DFT results

Compound, Space group, Functional, Wavelength (dip in reflectance) [nm], Reflectance (dip in reflectance) [%]
Mg2ZrN2, P-3m1, r2SCAN+rVV10, 450, 16
Ba-Zn-In compound Ba2Zn2In, "Immm, orthorhombic", r²SCAN, 450, 45
Y8CAs3Se3, "R-3m, rhombohedral", r2SCAN+rVV10, 670, 18
Rh-Zn-In compound Rh4Zn3In, "R-3m, rhombohedral", r²SCAN, 650, 49
calcium lutetium tin oxide Ca2Lu2Sn2O, "I4/mmm, tetragonal", r²SCAN, 660, 36
lithium osmium oxide LiOsO4, "P2/c, monoclinic", r²SCAN, 670, 10
ZrTiCSe, "P-6m2, hexagonal", r²SCAN, 460, 31
BaRhGa2, Pmmn, r²SCAN, 560, 47